Calculated properties

WC gives SrPdH6 (space group #166) an atomic volume of 9.9 A^3/atom. r2SCAN gives Rb2LaYO4 (space group #10) an atomic volume of 18.4 A^3/atom. r2SCAN+rVV10 predicts that SiTe2 (space group #194) has an atomic volume of 26.2 A^3/atom. r2SCAN predicts that Fe5Pb (space group #164) (ferromagnetic) has an atomic volume of 13.9 A^3/atom. SevenNet-l3i5 (machine-learned potential) predicts that Co2PtAl4 (space group #44) has an atomic volume of 13.9 A^3/atom. PET-OMat-S (machine-learned potential) gives Co7Al (space group #225) (ε_biax = +1.5% in the (001) plane) an atomic volume of 11.2 A^3/atom. r2SCAN gives CdZn5Se4Te2 (space group P31m) (-1.6% biaxial strain in the (0001) plane) an atomic volume of 25.0 A^3/atom. PET-MAD-S 1.6 (machine-learned potential) predicts that ordered Zr1.5Ti0.5VGe2 (space group #38) has an atomic volume of 17.2 A^3/atom.